First-principles data

F_i at the 90° As-core Shockley partial in GaAs (gallium arsenide) (F-43m) (Burgers vector 1/6⟨112⟩, line along ⟨110⟩, glide plane (111), core structure: glide set, with the double-period reconstruction, one defect per 16.0 Å of line) was studied in dielectric-dependent r2SCAN hybrid on r2SCAN geometries (remark: the same calculation in r2SCAN missed its lab check in Si; includes the potential of a charged line, which depends on the cell), where its dislocation binding energy of the defect with charge -1, positive if attractive equals 1.00 eV.
Within r2SCAN meta-GGA, silver replacing silicon at the Frank partial dislocation bordering an inserted extra plane in Si (silicon) (Fd-3m) (Burgers vector 1/3⟨111⟩, line along ⟨110⟩, fault plane (111), core structure: 5/7 ring, with every atom fourfold, one defect per 15.4 Å of line) (remark: this method missed its lab check) is found to have a binding energy to the dislocation (positive = attractive) for a mid-gap Fermi level, charge state -1 at the core and 0 in the bulk of 2.25 eV and a dislocation binding energy of the defect with charge -1, positive if attractive of 2.41 eV.
Within HSE06 on r2SCAN geometries, S replacing P at a full screw dislocation in InP (indium phosphide) (F-43m) (Burgers vector 1/2⟨110⟩, line along ⟨110⟩, core structure: glide set, reconstructed with a double period, one defect per 16.7 Å of line) (remark: the same calculation in r2SCAN missed its lab check in Si; the core shifts or is rebuilt, so it depends on the defects' spacing) is found to have a defect–dislocation binding energy at EF = EV + 0.55 eV, positive for attraction of 0.42 eV and a defect–dislocation binding energy at EF = EV + 1.25 eV, positive for attraction of 0.74 eV.
V substituting for Si at an a-type threading edge dislocation (TED) in SiC (silicon carbide) (P63mc) (4H form, slip vector 1/3⟨11-20⟩ on (1-100), line sense along [0001], best core structure found by energy, defect repeat distance along the line 10.1 Å) was studied in r2SCAN meta-GGA (remark: this method missed its lab check in Si; an electronic state is unsure; may not be converged with the cell's size; a better reconstructed core would probably bind less), where its binding energy to the dislocation (positive = attractive) for a mid-gap Fermi level, charge state -1 at the core and 0 in the bulk equals 2.57 eV, its dislocation binding energy of the defect with charge +1, positive if attractive equals 2.29 eV, its dislocation binding energy of the defect with charge 0, positive if attractive equals 2.50 eV and its dislocation binding energy of the defect with charge -1, positive if attractive equals 3.02 eV.